Computed values

sinoite (Si2N2O), substitutional F on the O site complexed with substitutional F on the O site (F_O–F_O), charge -1, spin 1/2, about Cs symmetry, nucleus: F with 2 Si at 1.91 to 1.92 Å, part of the defect, 1.91 Å from the atom with the most spin by r2SCAN on HSE06 geometries (remark: this charge is never the stable one) -> atomic spin population (Voronoi partitioning) 0.086 electrons
the aqueous conversion of [Bi(C4H3O6)(H2O)3] (roughly octahedral, singlet, ligand bound by 1 alcohol O and 2 carboxyl O, protonated at alcohol O) to [Bi(C4H3O6)(H2O)4] (capped trigonal prismatic, singlet, ligand bound by 1 alcohol O and 2 carboxyl O, protonated at alcohol O), balanced by liquid water; ligand, in any protonation state: L-tartrate by ωB97M-V/SMD//B3LYP-D4 with no outer waters (remark: not checked against measurements) -> standard free energy change ΔG° at 25 °C 5.8 kJ/mol
In-Ga-Zn oxide (amorphous, 10:1:1 metal atomic ratio), In atom (bonded to 5 O; to 6 O without the defect; 2.37 Å from the defect) at an O vacancy (charge +2; the missing O was bonded to 4 In; nearest metals In at 2.2 Å, In at 2.4 Å, In at 2.7 Å, In at 2.8 Å and In at 3.5 Å) by LAK on r2SCAN geometries (remark: such values missed their lab check, which had only other elements; a learned potential made the glass; the sign means little, as η is near 1) -> indium-115 quadrupolar coupling C_Q 162 MHz
(2×1)-reconstructed Si0.5Ge0.5(100) with each dimer atom capped by a single Cl, Mo atom (in Cl2MoO2; bonded to 2 O and 2 Cl, and to Cl of the surface) of reacted MoO2Cl2 (turned into Cl3MoO2 (with Cl from the slab, on Si)), adsorption density 0.82 nm⁻² by r2SCAN on r2SCAN+rVV10 geometries (remark: one random arrangement of the alloy; other products may be lower) -> ground-state Bader charge of Mo 2.44 e
In-for-Zn substitution at the (21-30) 180° domain wall of wurtzite-structure ZnO, IDB* structure, kink-kink separation 2.5 cells, kink-mediated wall motion using the existing kinks, defect charge state q = +1, areal density 1/(89 Å²) on the wall by LDA on r2SCAN+rVV10 geometries (remark: not checked against measurements) -> activation energy for motion of an equal area of pristine domain wall 0.524 eV
rearranged form of amorphous SiO2 with F, one impact of a neutral 50 eV Ar atom, incident along the normal, aimed at a point 0.1 Å from the highest Si atom, on a line that passes 0.89 Å from F 0.8 Å above the top and 0.10 Å from Si 0.4 Å below the top, slab at 0 K by r2SCAN+rVV10 on r2SCAN geometries (remark: not checked against measurements; one trajectory, not a mean; a learned potential made the glass) -> reaction energy for initial slab + free projectile → relaxed slab + outgoing species at rest 6.05 eV
Sn adatom on Cu(110) by RPBE (remark: the same calculation in r2SCAN+rVV10 missed its lab check on metal adatoms) -> adsorption energy referenced to the isolated gas-phase atom (negative if bound) -3.494 eV
Mo at the Σ3(112)[1-10] symmetric tilt GB in fcc Ir, GB solute coverage = 1.38 atoms nm⁻² by RPBE (remark: the same calculation in r2SCAN missed its lab check; the solute's site lies off the boundary plane) -> E_seg at the most stable site (reference: most stable site in bulk Ir, negative = bound) 0.08 eV